Calculated properties

Within r2SCAN, a single strontium impurity atom in β1-Cu3Al (remark: it replaces Al) is found to have a solution energy E_sol at solute saturation of 3.83 eV and a misfit volume ΔV of 19.3 Å³ per solute atom.
Within r2SCAN, a dilute Ag solute in eta-AuSn4 [Ccce] (remark: it replaces Sn) is found to have a solution energy E_sol at solute saturation of 0.07 eV and a misfit volume ΔV of -8.4 Å³ per solute atom.
A single indium impurity atom in Sc4SeS2 [R-3m, No. 166] was studied in r2SCAN (remark: it replaces Se), where its solution energy E_sol at solute saturation equals 1.44 eV and its misfit volume ΔV equals 7.8 Å³ per solute atom.
Within r2SCAN, a single silicon impurity atom in IrPdB [Fdd2, No. 43] (remark: it replaces B) is found to have a solution energy E_sol at solute saturation of 0.68 eV and a misfit volume ΔV of 8.4 Å³ per solute atom.
A single selenium impurity atom in α-MoSi2 [I4/mmm, No. 139] was studied in r2SCAN (remark: it replaces Si), where its solution energy E_sol at solute saturation equals 2.61 eV and its misfit volume ΔV equals 4.4 Å³ per solute atom.
Within r2SCAN, a single tin impurity atom in awaruite (FeNi3) (remark: it replaces Fe) is found to have a solution energy E_sol at solute saturation of 0.49 eV and a misfit volume ΔV of 7.4 Å³ per solute atom.
Within r2SCAN, dilute La substituting for Nb (La_Nb) in Nb3B4 [Immm, No. 71] is found to have a solution energy E_sol at solute saturation of 3.97 eV and a misfit volume ΔV of 13.8 Å³ per solute atom.
A dilute Sc solute in BaIr2Al9 [P6/mmm] was studied in r2SCAN (remark: it replaces Al), where its solution energy E_sol at solute saturation equals 1.80 eV, its misfit volume ΔV equals 11.9 Å³ per solute atom and its binding energy Eb of the most strongly bound adjacent solute–vacancy pair equals 1.11 eV.
A single vanadium impurity atom in Ca5Ir3O12 [P-62m, No. 189] was studied in r2SCAN (remark: it replaces Ir), where its solution energy E_sol at solute saturation equals 1.30 eV, its misfit volume ΔV equals -2.6 Å³ per solute atom and its μ_solute equals 0.7 Bohr magnetons.
A single antimony impurity atom in ZrRh [Pnma, No. 62] was studied in r2SCAN (remark: it replaces Rh), where its solution energy E_sol at solute saturation equals 1.40 eV and its misfit volume ΔV equals 9.7 Å³ per solute atom.
A single strontium impurity atom in hexagonal YSi2 was studied in r2SCAN (remark: it replaces Y), where its solution energy E_sol at solute saturation equals 0.23 eV and its misfit volume ΔV equals 8.5 Å³ per solute atom.
Within r2SCAN, a single indium impurity atom in Y3Ag2Al7 [R-3m, No. 166] (remark: it replaces Al) is found to have a solution energy E_sol at solute saturation of 0.34 eV and a misfit volume ΔV of 7.1 Å³ per solute atom.
A dilute Nb solute in famatinite Cu3SbS4 [I-42m] was studied in r2SCAN (remark: it replaces Sb), where its solution energy E_sol at solute saturation equals 0.35 eV and its misfit volume ΔV equals -6.6 Å³ per solute atom.
Within r2SCAN, a single manganese impurity atom in beta-Ta2N (remark: it replaces Ta) is found to have a solution energy E_sol at solute saturation of 0.92 eV, a misfit volume ΔV of -1.8 Å³ per solute atom and a μ_solute of 3.4 Bohr magnetons.
A single sulfur impurity atom in Pd3B [Pnma, No. 62] was studied in r2SCAN (remark: it replaces B), where its solution energy E_sol at solute saturation equals 0.58 eV and its misfit volume ΔV equals 9.0 Å³ per solute atom.
Within r2SCAN, a single manganese impurity atom in NaCl-type ScSe (remark: it replaces Se) is found to have a solution energy E_sol at solute saturation of 0.62 eV and a misfit volume ΔV of 7.4 Å³ per solute atom.
Within r2SCAN, a single aluminum impurity atom in Ti3TaN4 [Pm-3m, No. 221] (remark: it replaces Ta) is found to have a solution energy E_sol at solute saturation of 0.51 eV and a misfit volume ΔV of -4.9 Å³ per solute atom.
Within r2SCAN, a single zinc impurity atom in NiAs-type PtBi (remark: it replaces Bi) is found to have a solution energy E_sol at solute saturation of 0.74 eV and a misfit volume ΔV of -12.0 Å³ per solute atom.
A single zinc impurity atom in HfMn6Ge6 [P6/mmm, No. 191] was studied in r2SCAN (remark: it replaces Ge), where its solution energy E_sol at solute saturation equals 0.53 eV and its misfit volume ΔV equals 1.0 Å³ per solute atom.
A single silicon impurity atom in MoCoB [Pnma, No. 62] was studied in r2SCAN (remark: it replaces B), where its solution energy E_sol at solute saturation equals 0.68 eV and its misfit volume ΔV equals 7.2 Å³ per solute atom.
A single bismuth impurity atom in η2-CuAl [C2/m, No. 12] was studied in r2SCAN (remark: it replaces Al), where its solution energy E_sol at solute saturation equals 1.85 eV and its misfit volume ΔV equals 13.8 Å³ per solute atom.
Within r2SCAN, a dilute Ba solute in CsCl-type RuSi [Pm-3m] (remark: it replaces Si) is found to have a solution energy E_sol at solute saturation of 5.94 eV and a misfit volume ΔV of 19.4 Å³ per solute atom.
A dilute Al solute in Ti3O [P-31c] was studied in r2SCAN (remark: it replaces Ti), where its solution energy E_sol at solute saturation equals 1.39 eV and its misfit volume ΔV equals -0.8 Å³ per solute atom.
A dilute Au solute in hexagonal WC [P-6m2] was studied in r2SCAN (remark: it replaces W), where its solution energy E_sol at solute saturation equals 5.27 eV and its misfit volume ΔV equals 3.1 Å³ per solute atom.
Within r2SCAN, a single arsenic impurity atom in ordered TiGe0.25Si1.75 [P-1, No. 2] (remark: it replaces Ge) is found to have a solution energy E_sol at solute saturation of 0.76 eV and a misfit volume ΔV of 0.4 Å³ per solute atom.
A single indium impurity atom in δ-VN was studied in r2SCAN (remark: it replaces V), where its solution energy E_sol at solute saturation equals 3.11 eV and its misfit volume ΔV equals 8.6 Å³ per solute atom.
Within r2SCAN, a single palladium impurity atom in AlB2-type TaB2 [P6/mmm, No. 191] (remark: it replaces Ta) is found to have a solution energy E_sol at solute saturation of 1.52 eV, a misfit volume ΔV of 1.4 Å³ per solute atom and a binding energy Eb of the most strongly bound adjacent solute–vacancy pair of 0.53 eV.
A dilute Rh solute in V3Au2 [I4/mmm] was studied in r2SCAN (remark: it replaces Au), where its solution energy E_sol at solute saturation equals 0.71 eV and its misfit volume ΔV equals -4.6 Å³ per solute atom.
A single bismuth impurity atom in CaRu2Ge2 [I4/mmm, No. 139] was studied in r2SCAN (remark: it replaces Ge), where its solution energy E_sol at solute saturation equals 1.04 eV and its misfit volume ΔV equals 10.9 Å³ per solute atom.
A single copper impurity atom in hexagonal V5Si3 was studied in r2SCAN (remark: it replaces V), where its solution energy E_sol at solute saturation equals 0.95 eV and its misfit volume ΔV equals -1.6 Å³ per solute atom.
A dilute Ga solute in TiW7 [P4/mmm] was studied in r2SCAN (remark: it replaces W), where its solution energy E_sol at solute saturation equals 1.51 eV and its misfit volume ΔV equals -0.3 Å³ per solute atom.
Within r2SCAN, a dilute Sr solute in Pd3Si [Pnma] (remark: it replaces Pd) is found to have a solution energy E_sol at solute saturation of 2.06 eV and a misfit volume ΔV of 16.9 Å³ per solute atom.